Task: estimate the DFT (r2SCAN) result for Li₂EuGeSe₂S₂ (C2).
Answer: occupation n_4p per Se atom 4.7, barycentre of the filled part of the Se 4p band referenced to the valence band edge E_v -3.59 eV, occupation n_3p per S atom 4.8 and barycentre of the filled part of the S 3p band referenced to the valence band edge E_v -3.95 eV